Calculated properties

r2SCAN meta-GGA run on Mo₂₆Sb (space group R-3m, no. 166) finished: mass per unit volume = 10.06 g/cm^3, energy relative to competing phases = 148 meV per atom, cohesive energy of the solid = 5.37 eV per atom, electronic density of states at the Fermi level N(EF) = 0.61 per eV per atom
DFT (PBEsol) run on Be15In2Ge15N32 (space group P1) finished: atomic volume = 10 Å^3/atom
r²SCAN+U+rVV10 run on Ba₁₁Ti₈O₂₆(O₂) (space group Pmmm, no. 47) finished: computed Eg = 1.8 eV
r2SCAN meta-GGA run on Ba₂CdAs₂ (space group Cmc2₁, no. 36) finished: enthalpy of formation = -1.2 eV per atom